Computed values

Crystal & Symmetry & System & Method & Remark & Surface energy σ [J/m^2] \\
\hline
MnSe & P63mc & (10-10) surface, 14.3 Å film & PET-OMat-S+D3(BJ) (machine-learned potential) & not the ground state & 0.56 \\